| Formula | Symmetry | Case | Functional | Remark | Result |
|---|---|---|---|---|---|
| amorphous In-Ga mixed oxide with a molar In-to-Ga ratio of 1:2 | - | O atom (neighbours Ga at 1.87 Å (which has 5 O), In at 2.15 Å (6 O), Ga at 2.17 Å (5 O), In at 2.23 Å (5 O); 2.48 Å from the defect) at interstitial H (charge -1; as H on metal; nearest metals In at 1.8 Å, In at 2.0 Å, Ga at 2.7 Å, Ga at 2.9 Å and Ga at 3.0 Å) | HSE06 ΔSCF on r²SCAN geometries | not checked against measurements; a learned potential made the glass; usually not the lowest form at this charge; without the cell's charged background, about 0.2 eV higher per unit of positive charge | ΔEB(O 1s) with respect to the pristine-film O average -1.01 eV |
| Si₄O₅N₂ layer on the (001) surface of silicon | - | O atom (bonded to 2 Si at 1.62 to 1.67 Å with an angle of 129°; 1.9 Å from the defect's centre; 5.2 Å into the amorphous Si4O5N2 from the other interface) at a Si dangling bond (backed by two N and one O) with added F (charge 0; 4.1 Å into the amorphous Si4O5N2 from the interface) in a stack | PBEsol ΔSCF on HSE06 geometries | atoms' shifts narrowly missed their lab check; one small model of the interface | change in the same atom's O 1s binding energy on introducing the defect 0.30 eV; initial-state O 1s binding energy shift relative to the same atom in the defect-free structure 0.17 eV; ΔEB^final(O 1s), screening term only, vs. the same atom without the defect 0.13 eV |
| orthorhombic Hf0.5Zr0.5O2(100) on amorphous SiO2 | - | O atom (bonded to 1 H at 0.98 Å, 1 Si at 1.82 Å and 1 Hf at 2.20 Å; bonded to the added H; 0.6 Å into the amorphous SiO2 from the interface) at an O vacancy with added H (charge +3; 1.4 Å into the amorphous SiO2 from the interface) in a stack | HSE06 ΔSCF | atoms' shifts narrowly missed their lab check; one small model of the interface; the alloy is an ordered stand-in; includes a wider rearrangement of the stack; atoms move off their sites; the passivant doesn't stay bonded at the defect; includes this model's interface dipole | chemical shift of the O 1s line relative to its mean in defect-free orthorhombic Hf₀.₅Zr₀.₅O₂ 2.61 eV |
| amorphous In₃GaZn₂O₈ capped with amorphous HfO₂ | - | O atom (bonded to 2 Zn at 1.97 to 2.04 Å, 1 Hf at 2.09 Å and 1 In at 2.17 Å; 2.1 Å from the defect's centre; 1.2 Å into the amorphous In3GaZn2O8 from the interface) at an O vacancy with added NH (charge +6; 0.7 Å into the amorphous In3GaZn2O8 from the interface) in a stack | PBEsol ΔSCF on HSE06 geometries | atoms' shifts narrowly missed their lab check; one small model of the interface; includes a wider rearrangement of the stack; atoms move off their sites; the passivant doesn't stay bonded at the defect; a lower structure may be missing | O 1s core-level shift with respect to the mean binding energy in the interior of a-In₃GaZn₂O₈ without the defect 0.33 eV; initial-state component of the O 1s binding-energy shift, referenced to the average peak position inside the pristine a-In₃GaZn₂O₈ 0.29 eV; core-hole relaxation contribution to the O 1s chemical shift vs. the defect-free a-In₃GaZn₂O₈ interior average 0.04 eV |
| β-Ga2O3 | C2/m | Mg on Ga's site next to S on O's site, charge +1, on the Ga site with 6 O at 1.94 to 2.07 Å and the O site with 3 Ga at 1.84 to 1.94 Å, atom: O with 1 S at 1.70 Å and 2 Ga at 1.96 to 2.18 Å, 1.7 Å from the defect | r²SCAN ΔSCF | such values missed their lab check | O 1s binding energy shift with respect to the corresponding site in the pristine bulk 2.25 eV; O 1s core-level shift with respect to the site-averaged pristine bulk value 2.03 eV; initial-state O 1s binding-energy shift with respect to the corresponding site in the pristine crystal 2.47 eV; final-state relaxation contribution to the O 1s BE shift from the perfect-lattice value at the same site -0.22 eV |
| m-HfO₂(001) on a-SiO₂ | - | O atom (bonded to 1 Si at 1.62 Å and 2 Hf at 2.19 to 2.23 Å; 2.3 Å from the defect's centre; at the interface) at an O vacancy (charge +1; spin moment 1 μB; 0.7 Å into the monoclinic HfO2 from the interface) in a stack | r²SCAN ΔSCF on HSE06 geometries | atoms' shifts narrowly missed their lab check; one small model of the interface; the mean of any spin-split line | O 1s BE shift vs. the mean BE inside defect-free m-HfO₂ 1.47 eV |
| monoclinic HfO₂ | P2₁/c, no. 14 | In_Hf-Nb_Hf, charge 0, atom: O with 1 Nb at 1.88 Å, 1 Hf at 2.13 Å and 1 In at 2.31 Å, 1.9 Å from the defect | PBEsol ΔSCF on r²SCAN geometries | such values missed their lab check | O 1s binding energy shift with respect to the corresponding site in the pristine bulk 0.23 eV; O 1s core-level shift with respect to the site-averaged pristine bulk value -0.01 eV |
| tetragonal SnO | - | N_O-Vac_O, charge -1, atom: O with 4 Sn at 2.17 to 2.32 Å and 1 N at 2.78 Å, 2.8 Å from the defect | PBEsol ΔSCF on r²SCAN geometries | such values missed their lab check | O 1s XPS chemical shift relative to the defect-free host -0.30 eV |
| monoclinic-phase HfO₂(001) capacitor with Ti₃AlC(001) electrodes | - | O atom (bonded to 2 Hf at 2.01 to 2.02 Å and 1 Ti at 2.13 Å; 2.9 Å from the defect's centre; 2.1 Å into the monoclinic HfO2(001) from the electrode's outer plane) at interstitial C (0.5 Å outside the electrode's outer plane) in a stack | PBEsol ΔSCF on r²SCAN geometries | atoms' shifts narrowly missed their lab check; one small model of the interface; the stack's own moments are left out | change in the same atom's O 1s binding energy on introducing the defect -0.18 eV; initial-state O 1s binding energy shift relative to the same atom in the defect-free structure -0.25 eV; ΔEB^final(O 1s), screening term only, vs. the same atom without the defect 0.07 eV |
| SiO2 on the polar faces of GaN | - | O atom (bonded to 2 Si at 1.64 to 1.65 Å with an angle of 139°; 2.3 Å from the defect's centre; 2.6 Å into the amorphous SiO2 from the interface at the Ga face (0001) of GaN) at an O vacancy (charge 0; 0.7 Å into the amorphous SiO2 from the interface at the Ga face (0001) of GaN) in a stack | r²SCAN ΔSCF on HSE06 geometries | atoms' shifts narrowly missed their lab check; one small model of the interface | O 1s core-level shift with respect to the mean binding energy in the interior of a-SiO₂ without the defect -0.33 eV |
| hydroxylated hexagonal La₂O₃(0001) with a surface OH concentration of 10.0 × 10¹⁴ cm⁻² | - | O atom (in C3H7AlO; bonded to C and Al) of the adsorbed product of the step O-H* + O-AlMe(OiPr)* → (O)2Al(OiPr)* + CH4 (earlier: AlMe2(OiPr) monomer binds at O-H and loses Me as CH4), surface coverage 0.83 nm⁻² | r²SCAN ΔSCF on r²SCAN+rVV10 geometries | its lab check passed, but had no case like this; one of several forms of this termination; the surface is metastable, as it has a lower form; the substrate's O line converged slowly; the product may have lower forms; a little less sure, as it converged slowly | O 1s core-level shift with respect to the substrate line 2.90 eV; relaxation contribution to the O 1s chemical shift with respect to the substrate peak 1.67 eV |
| amorphous In-Zn mixed oxide with a molar In-to-Zn ratio of 2:1 | - | random atom, without defects | HSE06 ΔSCF on r²SCAN geometries | not checked against measurements; a learned potential made the glass | average O 1s binding energy shift of the 10 O atoms coordinated by 3 In, with respect to the O average in the defect-free film -0.13 eV; mean O 1s binding-energy shift of the 26 sites coordinated by 3 In and 1 Zn, referenced to the mean for O in the defect-free film 0.01 eV; average O 1s binding energy shift of the 9 O atoms coordinated by 4 In, with respect to the O average in the defect-free film 0.19 eV; mean O 1s binding-energy shift of the 4 sites coordinated by 1 In and 3 Zn, referenced to the mean for O in the defect-free film 0.06 eV; average Zn 2p binding energy shift of 16 sites with respect to the Zn average in the defect-free film -0.05 eV; Zn 2p chemical shift with respect to the average Zn 2p binding energy in the defect-free film, lowest of 16 sites -0.56 eV |
| amorphous In-Ga mixed oxide with a molar In-to-Ga ratio of 2:1 | - | O atom (neighbours Ga at 1.90 Å (which has 5 O), Ga at 2.01 Å (5 O), In at 2.10 Å (6 O), In at 2.33 Å (6 O)), quenched sample no. 8, free of defects | LAK ΔSCF on r²SCAN geometries | not checked against measurements; a learned potential made the glass | ΔEB(O 1s) with respect to the pristine-film O average 0.38 eV |
| amorphous In-Ga-Zn-O (In:Ga:Zn = 1:2:1) | - | O atom (neighbours Ga at 1.81 Å (which has 4 O), Ga at 1.85 Å (4 O), In at 2.31 Å (3 O); 3.57 Å from the defect) at an O vacancy holding one H (charge -1; as H on metal; the missing O was bonded to 1 In, 1 Ga and 1 Zn; nearest metals In at 1.6 Å, Zn at 1.9 Å, Ga at 2.1 Å, Ga at 3.1 Å and Ga at 3.3 Å) | r²SCAN ΔSCF | not checked against measurements; a learned potential made the glass; it may ionize in a larger cell; metals trap two of the electrons, and in HSE06 such forms are almost never as stable as charge +1; includes a lasting rearrangement of the glass; without the cell's charged background, about 0.2 eV higher per unit of positive charge | ΔEB(O 1s) with respect to the pristine-film O average -0.31 eV |
| hydroxylated bixbyite In2O3(111), with 3.4 bridging OH per nm² | - | O atom (bonded to C, and to In of the surface) of intact adsorbed HCOOH, coverage 0.56 per nm² | r²SCAN ΔSCF on r²SCAN+rVV10 geometries | not checked against measurements; at best metastable, as a reacted form is lower | O 1s binding energy shift relative to O bonded to C in gas-phase HCOOH -3.79 eV; initial-state term of ΔEB(O 1s) relative to O attached to C in HCOOH gas -1.43 eV; final-state term of ΔBE(O 1s) vs. gas-phase HCOOH (reference O bonded to C) -2.36 eV |
| MgO | - | B_Mg-B_Mg, charge +2, atom: O with 1 B at 1.38 Å and 3 Mg at 2.07 to 2.15 Å, 1.4 Å from the defect | HSE06 ΔSCF on r²SCAN geometries | such values missed their lab check | O 1s XPS chemical shift relative to the defect-free host 2.24 eV |